{"compound": "a free-standing (011) film of 8 cation layers cut from polar orthorhombic (Pca21) Hf0.5Zr0.5O2", "system": "polar axis c, Hf and Zr in alternate planes, 1×2 cell, with 3 × (F⁻ added on the positive face and O replaced by F on the negative face) per 75 Å² cell", "method": "r²SCAN+rVV10", "remark": "not checked against measurements", "distance between cation planes 7 and 8, counting from the positively polarised side [Å]": 1.671}
{"compound": "the gas-phase dissociation TiCl2(OtBu) → TiCl(OtBu) + Cl", "method": "B2GP-PLYP-D3(BJ)//ωB97X-D3(BJ)", "remark": "not checked against measurements", "energy required to break the bond at T = 0 K [eV]": 4.77}
{"compound": "gas-phase reaction AsCl2(OtBu) → AsCl2 + OtBu", "method": "a collision-limit estimate on ωB97M-V//PBE0-D3(BJ)", "remark": "not checked against measurements", "log10 k∞ (s⁻¹), upper bound, 200 °C": -13.5, "log10 k∞ (s⁻¹), upper bound, 300 °C": -7.7, "log10 k∞ (s⁻¹), upper bound, 400 °C": -3.7}
{"compound": "gaseous diisopropylamine (HNiPr2)", "system": "C atom (bonded to 3 H and C; one of 4 alike), free molecule", "method": "r²SCAN on r²SCAN+rVV10 geometries", "initial-state Bader charge of C (no core hole) [e]": -0.01, "q_Bader(C) with the core hole (hole charge included) [e]": -1.11}
{"compound": "tetragonal KNbO₃(001) thin film (space group P4mm) with palladium (001) top and bottom electrodes shorted together", "system": "17 cation planes thick, ending in NbO2, fcc Pd strained to fit the film, abrupt single-domain model", "method": "PBEsol on r²SCAN+rVV10 geometries", "remark": "not checked against measurements; sensitive to the k-mesh; carriers spilled into the film in r2SCAN+rVV10, so barriers and fields reflect a pinned band edge, not the interface", "internal electric field along the film normal (positive along the polarization) [MV/cm]": -1.1}
{"compound": "bare Ru(0001)", "system": "reaction AlMe2(OiPr) → AlMe(OiPr)* + Me* (AlMe2(OiPr) = isopropoxodimethylaluminium) at a full inhibitor layer of aniline (bound by aniline → C6H6N* + ½ H2; 1.9 per nm²), 1.57 nm² cell", "method": "rev-vdW-DF2//r²SCAN+rVV10", "remark": "not checked against measurements", "ΔETS (vs. separated reactants) [eV]": -1.02, "energy barrier with respect to the adsorbed state [eV]": 0.62, "energy change of reaction from isolated reactants to adsorbed products [eV]": -1.22}
{"compound": "NiCp2 adsorbed on bare NiSi(010), in the setting Pnma, whose b is the shortest axis", "system": "molecular adsorption, coverage 0.89 nm⁻²", "method": "r²SCAN+rVV10", "remark": "partly dissociated, with a bond stretched by over 18%; the thin slab distorts; the surface is metastable, as it has a lower form", "shortest bond from adsorbate C to surface Si [Å]": 1.94, "largest change in Ni-C bond length on adsorption [Å]": 0.628, "largest-magnitude change in C-C bond length on adsorption (signed) [Å]": 0.148, "largest change in C-H bond length on adsorption [Å]": 0.016}
{"compound": "gas-phase ion-pair formation e⁻ + Co(acac)2 → Co(acac)⁺ + acac⁻ + e⁻", "system": "acac: acetylacetonato", "method": "B2GP-PLYP-D3(BJ)//ωB97X-D3(BJ)", "remark": "not checked against measurements", "thermochemical reaction threshold ΔE(0 K) [eV]": 8.48}
{"compound": "methylated amorphous SiO2 (a model of SiOCH), with 2.8 Si-CH3 and 1.4 OH per nm²", "system": "reaction O-H* + MoO2Cl2 → O-MoO2Cl* + HCl at a full inhibitor layer of butylphosphonic acid (bound by BuPO3H2 + OH* → PC4H10O3* + H2O; 0.7 per nm²), 1.45 nm² cell", "method": "HSE06-D3(BJ)//r²SCAN+rVV10", "remark": "not checked against measurements; an unconfirmed saddle; one patch of a glass that a learned potential made; the slab may have a lower form", "ΔETS (vs. separated reactants) [eV]": 0.51, "energy barrier with respect to the adsorbed state [eV]": 1.60}
{"compound": "amorphous ternary oxide containing indium and zinc in a mole ratio of 1 to 3", "system": "O atom (bonded to 2 In and 2 Zn; 3.05 Å from the defect) (the lower in coupling of 2 such) at an O vacancy holding one H (charge +1; as H on metal; the missing O was bonded to 1 In and 3 Zn; nearest metals Zn at 2.0 Å, Zn at 2.0 Å, In at 2.4 Å, Zn at 2.4 Å and Zn at 3.2 Å)", "method": "LAK on r²SCAN geometries", "remark": "such values missed their lab check; a learned potential made the glass", "¹⁷O quadrupolar coupling constant C_Q [MHz]": -0.69}
{"compound": "elementary step Al(iPr-MeAMD)I2* → AlI₂* + iPr-MeAMD* over CoAl(110) with mixed Al/Co termination", "system": "iPr-amd: N,N'-diisopropylacetamidinate", "method": "r²SCAN+rVV10//rev-vdW-DF2", "remark": "the same calculation in rev-vdW-DF2 missed its lab check; an adsorbate has partly split; only an estimate, as no saddle converged; the slab's lower magnetic state isn't used; further bonds break past the saddle", "transition-state energy relative to the adsorbed reactant [eV]": 3.80}
{"compound": "GaN in the NaCl (B1) structure with 18.8% titanium on the metal sites and compensating metal vacancies on 6.25% of them", "system": "stress-free, Ga₃₆Ti₉N₄₈ SQS supercell, one configuration", "method": "PBEsol", "remark": "not checked against measurements", "unit-cell dimension a [Å]": 4.226}
{"compound": "RuSi", "space_group": "Pm-3m", "system": "(110) surface, 16.5 Å slab, relaxed in the 1×1 cell, cut between atomic planes 2.06 Å apart, with Ru and Si outermost on both sides", "method": "r2SCAN", "workfunction [eV]": 4.98}
{"compound": "iridium thermal ALD on the Ir(211) surface by alternating Ir(CH₂CHCH₂)(CO)₃ and H₂ pulses", "system": "doses: 10 Pa for 2 s then 100 Pa for 10 s, with 5 s purges", "method": "a mean-field microkinetic model on r²SCAN+rVV10//rev-vdW-DF2 (worse than guessing on published processes)", "remark": "this model missed its lab check; every site acts as a step edge in the model; the precursor already loosens a ligand as it lands; the model has no sink for the precursor's carbon, so any that stays limits growth; unlimited, CVD-like growth from an endless supply of gas, with solid C favoured", "net growth per cycle (GPC) of Ir at 200 °C [atoms/nm²]": 380, "net growth per cycle (GPC) of Ir at 300 °C [atoms/nm²]": 540, "net growth per cycle (GPC) of Ir at 400 °C [atoms/nm²]": 380}
{"compound": "aniline adsorbed on bare GaN(10-10)", "system": "molecular adsorption, coverage 1.01 nm⁻²", "method": "ωB97M-V//r²SCAN+rVV10", "remark": "not checked against measurements", "adsorption energy, negative when adsorption is favourable [eV]": -2.13}
{"compound": "gas-phase reaction Zn(iPrCp)2 → Zn(iPrCp) + iPrCp", "method": "r²SCAN-D4//PBE0-D3(BJ)", "remark": "not checked against measurements", "bond-breaking enthalpy at 298 K [kJ/mol]": 233.0}
{"compound": "β-Si₃N₄(0001) surface with 6.0 NH₂ groups and 6.0 NH groups per nm²", "system": "etch step (*N)2(*NH)Si(CH3) + HF(g) → (*N)2SiF(CH3)···*NH2 (HF adding across the Si-N back bond (to *NH)), periodic slab with a lateral area of 1.50 nm²", "method": "HSE06-D3(BJ)//r²SCAN+rVV10", "remark": "not checked against measurements", "reactant adsorption energy (negative if bound) [eV]": -0.72, "energy of the product state with respect to the non-interacting reactants [eV]": 0.63, "ΔEr for the best of the sites examined (separated reactants to product) [eV]": 0.56}
{"compound": "wurtzite ZnO doped with 25% Ca on the cation sites", "system": "(0001) thin film under +1% biaxial strain, one quasirandom Zn₃₆Ca₁₂O₄₈ supercell", "method": "r2SCAN", "remark": "not checked against measurements", "unit-cell dimension a [Å]": 3.412, "c-axis lattice parameter [Å]": 5.154}
{"compound": "adsorbed AlO on Al-terminated RuAl(100)", "method": "r²SCAN+rVV10//rev-vdW-DF2", "remark": "the same calculation in rev-vdW-DF2 missed its lab check", "formation energy E_f with respect to solid aluminum and gaseous H₂O and H₂ [eV]": -0.87}
{"compound": "clean (100) surface of TiN", "system": "reaction [C4H9S]* + Ru(dmbd)(CO)3 → [C4H9S]Ru(dmbd)(CO)2* + CO (Ru(dmbd)(CO)3 = tricarbonyl(2,3-dimethylbutadiene)ruthenium) at a full inhibitor layer of butanethiol (bound by BuSH → C4H9S* + ½ H2; 5.6 per nm²), less one molecule per cell,, 1.78 nm² slab cell, gas phase at 10 Pa", "method": "transition-state theory on r²SCAN+rVV10", "remark": "not checked against measurements; a spectator ligand has slipped on or left its metal; from a constrained structure, not a true saddle; its electronic state is in doubt; the reference layer relaxed to a lower form; the separated products may be too high; with estimated vibrations", "log10 of net reaction events per site per second at 150 °C, disregarding competing reactions": -30.1, "log10 of net reaction events per site per second at 250 °C, disregarding competing reactions": -25.0, "log10 of net reaction events per site per second at 350 °C, disregarding competing reactions": -21.5}
{"compound": "Mo", "space_group": "Im-3m", "system": "step along [0-11] (that of faces tilted towards (100)) on the (211) surface, unreconstructed, one layer high, from the vicinal (311) surface with terraces 7.2 Å wide, for the Mo atom with 13 neighbours within 3.25 Å", "method": "PBEsol", "outward displacement from the bulk position normal to the vicinal surface [Å]": 0.05, "average change from bulk in the lengths of bonds to neighboring atoms [%]": -0.5, "occupied d-band center relative to the Fermi level [eV]": -2.85}
{"compound": "amorphous HfO₂ film surface with an areal OH density of 6.7/nm²", "system": "reaction O-H* + Hf(NMe2)4 → O-Hf(NMe2)3* + HNMe2 (Hf(NMe2)4 = tetrakis(dimethylamido)hafnium) at a full inhibitor layer of trichloro(propyl)silane (bound by Si(nPr)Cl3 + H* → SiC3H7Cl2* + HCl; 2.5 per nm²), less one molecule per cell,, 1.19 nm² slab cell, gas phase at 10 Pa", "method": "transition-state theory on ωB97M-V//r²SCAN+rVV10", "remark": "not checked against measurements; a surface atom is drawn up, over an unknown barrier; from a constrained structure, not a true saddle; one patch of a glass that a learned potential made; the top may be a constrained point on the way into the layer; with estimated vibrations", "Arrhenius activation energy of the surface reaction starting from the adsorbed state at 250 °C [eV]": 1.25, "log10 of the first-order rate constant for reaction of the adsorbed species, in s⁻¹, at 250 °C": -2.2, "log10 of the reverse rate constant in s⁻¹ at 250 °C": 1.8, "log10 of the reactive sticking coefficient at 250 °C": -11.6}
{"compound": "a regular O atom near the interface of amorphous SiO2 on amorphous InGaZnO4", "system": "5.6 Å into the amorphous SiO2 from interface 1, total charge +1, reaction: O-H → H on another O, sought towards the channel's middle", "method": "r2SCAN", "remark": "one path at one site in one model; not checked against measurements", "forward energy barrier [eV]": 0.35}
{"compound": "titanium aluminum nitride (TiAlN₂)", "space_group": "I4₁/amd", "system": "F at a vacancy trap on the Ti sublattice", "method": "r²SCAN+rVV10 on rescaled r²SCAN geometries", "remark": "not checked against measurements; the lone vacancy reconstructs, with one Al atom moved from its own site to a site of Ti", "log₁₀ cv for 50% F trapping at 100 °C (cv in vacancies per host atom)": -21.4, "log₁₀ cv for 50% F trapping at 400 °C (cv in vacancies per host atom)": -11.9, "log₁₀ cv for 50% F trapping at 800 °C (cv in vacancies per host atom)": -7.5}
{"compound": "Si", "space_group": "Fd3̄m", "system": "silicon recoil atom, T = 0 K, 144 atoms, CN = 4 (Si), initial velocity along [0.84 -0.49 -1], 15° off the PKA→bonded neighbor vector, impact parameter b = 0.6 Å to Si 2.3 Å ahead", "method": "r²SCAN molecular dynamics", "largest single-atom E_kin excluding the struck atom, following a recoil of 6.91 eV [eV]": 3.7, "largest single-atom E_kin excluding the struck atom, following a recoil of 8.29 eV [eV]": 4.5, "largest single-atom E_kin excluding the struck atom, following a recoil of 9.95 eV [eV]": 5.5, "largest single-atom E_kin excluding the struck atom, following a recoil of 11.9 eV [eV]": 6.8, "largest single-atom E_kin excluding the struck atom, following a recoil of 13.1 eV [eV]": 7.5, "largest single-atom E_kin excluding the struck atom, following a recoil of 14.3 eV [eV]": 8.3}
{"compound": "aqueous ligand substitution [VO₂(OH)₂]⁻ + C₂H₂O₄ → [VO₂(C₂O₄)(H₂O)]⁻ + H₂O", "system": "ligand, in any protonation state: oxalate", "method": "r²SCAN-D4/SMD//B3LYP-D4 with 12 explicit outer waters", "remark": "not checked against measurements, and ωB97M-V/SMD's mean absolute error on binding constants is 1.8 log units", "log Keq at 25 °C": 6.3}
{"compound": "Y₃Al₅O₁₂ garnet", "system": "Zn atom occupying an Y lattice site (Zn_Y)", "method": "DD-RSH-CAM", "remark": "a lower state may be missing; a charge may not be stable; the host's gap may be too wide; this method missed its lab check", "(3+/2+) defect level above the top of the valence band [eV]": 1.22, "(3+/2+) defect level below the bottom of the conduction band [eV]": 6.87, "(2+/+) defect level above the top of the valence band [eV]": 1.43, "(2+/+) defect level below the bottom of the conduction band [eV]": 6.66}
{"compound": "the gas-phase dissociative ionization e⁻ + SiCl2(PH3) → SiCl2 + PH3⁺ + 2 e⁻", "method": "PBE0-D3(BJ)//ωB97X-D3(BJ)", "remark": "not checked against measurements", "thermochemical reaction threshold ΔE(0 K) [eV]": 10.19}
{"compound": "Ge", "space_group": "Fd3̄m", "system": "ordered alloy with Sn substituting for 1 of 2 Ge atoms, neutral GeSn supercell, space group F4̄3m, (111)[112̄] shear, all other stress components relaxed", "method": "r2SCAN", "remark": "on a k-mesh that may miss the band edges", "calculated E_LUMO − E_HOMO (shear strain = 17.5%, zero if carrier-doped by the guest) [eV]": 0.00, "calculated E_LUMO − E_HOMO (shear strain = 21%, zero if carrier-doped by the guest) [eV]": 0.00, "calculated E_LUMO − E_HOMO (shear strain = 24.5%, zero if carrier-doped by the guest) [eV]": 0.00, "calculated E_LUMO − E_HOMO (shear strain = 28%, zero if carrier-doped by the guest) [eV]": 0.00, "calculated E_LUMO − E_HOMO (shear strain = 31.5%, zero if carrier-doped by the guest) [eV]": 0.00}
{"compound": "reaction Au(PH₃)(g) + e⁻ → Au⁺(g) + PH₃(g) + 2e⁻", "method": "PBE0-D3(BJ)//ωB97X-D3(BJ)", "remark": "not checked against measurements", "thermochemical reaction threshold ΔE(0 K) [eV]": 10.20}
{"compound": "Ag", "space_group": "Fm3̄m", "system": "unsupported nanowire of diameter 1.06 nm with its axis along [100], made, temperature 300 K, axial current flow, 21 atoms in the 1D unit cell", "method": "PBEsol + non-self-consistent spin-orbit coupling on rescaled r²SCAN geometries", "remark": "not checked against measurements", "ballistic conductance at E − EF = -0.2 eV [G₀]": 9.09, "ballistic conductance at E − EF = -0.1 eV [G₀]": 9.88, "ballistic conductance at E − EF = +0.1 eV [G₀]": 7.27, "ballistic conductance at E − EF = +0.2 eV [G₀]": 7.69}
{"compound": "gaseous RuClBr2", "system": "name: dibromochlororuthenium", "method": "binary-encounter-Bethe (BEB) theory on Hartree-Fock orbitals with an ωB97M-V threshold", "remark": "not checked against measurements; Hartree-Fock's electronic state may differ from DFT's", "maximum total EI cross section [Å²]": 14.6, "electron energy E_max at peak ionization cross section [eV]": 70}